When InMg2NaSe4 in I-42m, #121 is calculated with hybrid DFT (HSE06), the calculated largest gap near EF is 2.969 eV and the calculated E_LUMO − E_HOMO is 2.969 eV.
We ran r2SCAN+D3(BJ) on Mo2RuTe4 in P1, #1 and found that its calculated largest gap near EF is 0.262 eV and its calculated E_LUMO − E_HOMO is 0.262 eV.